Computed values

Crystal	Space group	System	Theory	Incompressibility [GPa]
Li2LaRh	No. 63	-	PET-MAD-S 1.6 (machine-learned potential)	40
OsPt4Ni3	No. 139	-	PBEsol	275
La3Ni2N3P2	No. 139	-	PBEsol	157
Sn6SiC	No. 156	-	PET-MAD-S 1.6 (machine-learned potential)	50
ZrNb2WC4	No. 160	-	PBEsol	315
Ba2PtNiS6	No. 225	-	PBEsol	84
Mg4La2NdPd4	Immm	-	MACE-MPA-0 (machine-learned potential)	59
Cd3Ag2Zn	No. 65	-	MACE-MPA-0 (machine-learned potential)	58
La3Sn4Ge2	No. 12	-	r²SCAN	59
In2Se	P-3m1	-	PBEsol	37
FeNi2	Pnma	-	MACE-MPA-0 (machine-learned potential)	195
AgCdCO3H	No. 187	-	PBEsol	82
Hf3GaC	No. 221	-	PET-OMat-S (machine-learned potential)	144
LaLuAl2O6	No. 164	-	MACE-MPA-0 (machine-learned potential)	151
LaRuCoSi2	No. 119	-	r²SCAN	124
YHfZr6Cu4	No. 107	-	PBEsol	110
Ta4Mo2C3	No. 156	-	r²SCAN	274
In2BiS	R-3m	-	LDA	60
Mg4Hf4Cu3AgCd4	No. 215	-	PET-MAD-S 1.6 (machine-learned potential)	97
CoNi2	No. 63	-	MACE-MPA-0 (machine-learned potential)	221
Cd2HgS2Te	No. 8	-	Stillinger-Weber (force field)	55
MgMnCo2	R-3m	on the lattice of MgMnRh2	PET-OMat-S (machine-learned potential)	53
Cs5CuO2Te	No. 123	-	PBEsol	20
Ta5Ag	No. 12	-	PET-OMAD-S (machine-learned potential)	182
LiGa3As2Se2	No. 115	-	MACE-MPA-0 (machine-learned potential)	44
CdIn4P4Se	No. 160	-	PET-MAD-S 1.6 (machine-learned potential)	61
Sr3PbH2	No. 63	on the lattice of Ca3PbH2	r²SCAN	60
Mg4Se2I3Br	No. 8	-	PET-OMat-S+D3(BJ) (machine-learned potential)	27
AgAlSnO4	No. 82	-	MACE-MPA-0 (machine-learned potential)	43
RbK2Cu3Sb2	No. 166	-	HSE06	20
V3GaC	No. 221	-	PET-OMat-S (machine-learned potential)	184
Ni4CuIn	No. 216	-	PBEsol	180